DFT results

When a Zn atom (bonded to 4 O; 3.13 Å from the defect) at an O vacancy holding one H (charge -1; as H on metal; the missing O was bonded to 1 In, 1 Ga and 1 Zn; nearest metals Zn at 1.7 Å, Ga at 1.7 Å, In at 2.3 Å, In at 2.8 Å and Zn at 3.2 Å) in amorphous In-Ga-Zn-O (In:Ga:Zn = 2:1:3) is calculated with LAK on r2SCAN geometries (remark: such values missed their lab check; a learned potential made the glass; it may ionize in a larger cell; metals trap two of the electrons, and in HSE06 such forms are almost never as stable as charge +1), the C_Q (e²qQ/h) of ⁶⁷Zn is 29.0 MHz.

When a Zn atom (bonded to 4 O; 3.97 Å from the defect) at interstitial H (charge -1; as a hydroxyl; nearest metals Zn at 2.4 Å, Zn at 2.5 Å, Ga at 2.6 Å, Zn at 2.7 Å and Ga at 3.2 Å) in non-crystalline Ga-Zn oxide of metal composition Ga:Zn = 1:2 is calculated with LAK on r2SCAN geometries (remark: such values missed their lab check; a learned potential made the glass; the structure isn't a minimum in HSE06; metals trap two of the electrons, and in HSE06 such forms are almost never as stable as charge +1; includes a lasting rearrangement of the glass), the C_Q (e²qQ/h) of ⁶⁷Zn is 17.5 MHz.

We ran LAK on r2SCAN geometries on a Zn atom (with a share of the trapped electrons; neighbours O at 1.93, 1.97 and 2.16 Å; nearest metal Zn at 2.38 Å; 1.95 Å from the defect) at an O vacancy (charge 0; the missing O was bonded to 5 Zn; nearest metals Zn at 1.9 Å, Zn at 2.0 Å, Zn at 2.1 Å, Zn at 2.4 Å and Zn at 2.6 Å) in non-crystalline Ga-Zn oxide of metal composition Ga:Zn = 1:5 (remark: such values missed their lab check; a learned potential made the glass) and found that its C_Q (e²qQ/h) of ⁶⁷Zn is 23.4 MHz and its electric-field-gradient (EFG) asymmetry η is 0.47.

When a Zn atom (with a share of the trapped electrons; neighbours O at 1.98, 2.01 and 2.16 Å; nearest metal Zn at 2.55 Å; 1.67 Å from the defect) at an O vacancy (charge 0; the missing O was bonded to 1 In, 1 Ga and 2 Zn; nearest metals Zn at 1.6 Å, Zn at 1.7 Å, In at 2.2 Å, Ga at 2.4 Å and Zn at 2.8 Å) in amorphous In-Ga-Zn oxide (In:Ga:Zn = 1:3:6) is calculated with r²SCAN (remark: such values missed their lab check; a learned potential made the glass), the C_Q (e²qQ/h) of ⁶⁷Zn is 21.1 MHz and the electric-field-gradient (EFG) asymmetry η is 0.46.

When a Zn atom (bonded to 4 O at 1.92 to 2.14 Å) in amorphous In-Ga-Zn-O (In:Ga:Zn = 3:2:1) (defect-free, quenched sample 3) is calculated with LAK on r2SCAN geometries (remark: such values missed their lab check; a learned potential made the glass), the C_Q (e²qQ/h) of ⁶⁷Zn is 25.1 MHz.

When a Zn atom (bonded to 4 O; 3.90 Å from the defect) at interstitial H (charge +1; as a hydroxyl; nearest metals Ga at 2.3 Å, Ga at 2.4 Å, Zn at 2.5 Å, Zn at 2.9 Å and Ga at 3.1 Å) in amorphous In-Ga-Zn-O (In:Ga:Zn = 1:3:2) is calculated with HSE06 on r2SCAN geometries (remark: such values missed their lab check; a learned potential made the glass; includes a lasting rearrangement of the glass), the C_Q (e²qQ/h) of ⁶⁷Zn is -6.5 MHz.

When a Zn atom (bonded to 4 O; 3.85 Å from the defect) at interstitial H (charge -1; as a hydroxyl; nearest metals In at 2.5 Å, In at 2.6 Å, In at 2.8 Å, In at 2.9 Å and In at 3.3 Å) in amorphous In-Zn oxide (In:Zn = 1:2) is calculated with HSE06 on r2SCAN geometries (remark: such values missed their lab check; a learned potential made the glass; metals trap two of the electrons, and in HSE06 such forms are almost never as stable as charge +1; includes a lasting rearrangement of the glass), the C_Q (e²qQ/h) of ⁶⁷Zn is 23.6 MHz.

We ran HSE06 on r2SCAN geometries on a Zn atom (bonded to 4 O; 3.04 Å from the defect) at interstitial H (charge -1; as H on metal; nearest metals Zn at 1.6 Å, Ga at 2.9 Å, In at 3.0 Å, Zn at 3.0 Å and In at 3.5 Å) in amorphous In-Ga-Zn oxide (In:Ga:Zn = 2:1:2) (remark: such values missed their lab check; a learned potential made the glass; usually not the lowest form at this charge) and found that its C_Q (e²qQ/h) of ⁶⁷Zn is -22.3 MHz.

We ran r²SCAN on a Zn atom (bonded to 4 O; 3.82 Å from the defect) at an O vacancy holding one H (charge -1; as H on metal; the missing O was bonded to 3 Ga; nearest metals Ga at 1.6 Å, Ga at 1.7 Å, Ga at 2.2 Å, Zn at 3.3 Å and Ga at 3.5 Å) in non-crystalline Ga-Zn oxide of metal composition Ga:Zn = 2:1 (remark: such values missed their lab check; a learned potential made the glass; metals trap two of the electrons) and found that its C_Q (e²qQ/h) of ⁶⁷Zn is -8.8 MHz and its electric-field-gradient (EFG) asymmetry η is 0.38.

We ran r2SCAN with semicore states on a Zn atom (bonded to 4 O at 1.93 to 1.97 Å) in non-crystalline Ga-Zn oxide of metal composition Ga:Zn = 1:1 (defect-free, quenched sample 6) (remark: such values missed their lab check; a learned potential made the glass) and found that its C_Q (e²qQ/h) of ⁶⁷Zn is 26.4 MHz.

When a Zn atom (bonded to 5 O; 2.26 Å from the defect) at an O vacancy with one H 3.7 Å away (charge -1; as H on metal; the missing O was bonded to 1 In, 1 Ga and 2 Zn; the metals nearest to the vacant site are Ga at 1.2 Å, Ga at 1.7 Å, Ga at 2.8 Å, Zn at 3.0 Å and In at 3.3 Å) in non-crystalline InGaZnO₄ formed by cooling at 3 kelvin per picosecond is calculated with LAK on r2SCAN geometries (remark: such values missed their lab check; a learned potential made the glass; it may ionize in a larger cell; metals trap two of the electrons, and in HSE06 such forms are almost never as stable as charge +1; the sign means little, as η is near 1), the C_Q (e²qQ/h) of ⁶⁷Zn is -18.7 MHz.

When a Zn atom (bonded to 4 O; 2.36 Å from the defect) at interstitial H (charge -1; as a hydroxyl; nearest metals Zn at 2.4 Å, Zn at 2.9 Å, In at 2.9 Å, Zn at 2.9 Å and In at 3.0 Å) in non-crystalline In-Zn oxide of metal composition In:Zn = 1:3 is calculated with r²SCAN (remark: such values missed their lab check; a learned potential made the glass; it may ionize in a larger cell; metals trap two of the electrons, and in HSE06 such forms are almost never as stable as charge +1; includes a lasting rearrangement of the glass), the C_Q (e²qQ/h) of ⁶⁷Zn is 14.2 MHz and the electric-field-gradient (EFG) asymmetry η is 0.29.

When a Zn atom (with a share of the trapped electrons; neighbours O at 1.97, 2.01 and 2.16 Å; nearest metal In at 2.71 Å; 1.57 Å from the defect) at an O vacancy (charge 0; the missing O was bonded to 3 In and 1 Zn; nearest metals Zn at 1.6 Å, In at 2.1 Å, In at 2.3 Å, In at 2.8 Å and In at 2.9 Å) in amorphous In-Ga-Zn-O (In:Ga:Zn = 5:1:6) is calculated with HSE06 on r2SCAN geometries (remark: such values missed their lab check; a learned potential made the glass), the C_Q (e²qQ/h) of ⁶⁷Zn is 20.1 MHz and the electric-field-gradient (EFG) asymmetry η is 0.71.

We ran LAK on r2SCAN geometries on a Zn atom (bonded to 4 O at 1.93 to 1.98 Å) in amorphous In-Ga-Zn-O (In:Ga:Zn = 1:1:4) (defect-free, quenched sample 5) (remark: such values missed their lab check; a learned potential made the glass) and found that its C_Q (e²qQ/h) of ⁶⁷Zn is -17.3 MHz.

We ran r²SCAN on a Zn atom (bonded to 4 O; to 5 O without the defect; 3.74 Å from the defect) at interstitial H (charge -1; as a hydroxyl; nearest metals In at 2.6 Å, Ga at 2.8 Å, In at 2.9 Å, Ga at 3.0 Å and In at 3.1 Å) in amorphous In-Ga-Zn-O (In:Ga:Zn = 2:3:1) (remark: such values missed their lab check; a learned potential made the glass; metals trap two of the electrons, and in HSE06 such forms are almost never as stable as charge +1; includes a lasting rearrangement of the glass) and found that its C_Q (e²qQ/h) of ⁶⁷Zn is 35.9 MHz and its electric-field-gradient (EFG) asymmetry η is 0.30.

When a Zn atom (bonded to 5 O at 1.99 to 2.39 Å) in non-crystalline In-Zn oxide of metal composition In:Zn = 5:1 (defect-free, quenched sample 4) is calculated with r2SCAN with semicore states (remark: such values missed their lab check; a learned potential made the glass; the sign means little, as η is near 1), the C_Q (e²qQ/h) of ⁶⁷Zn is 17.2 MHz.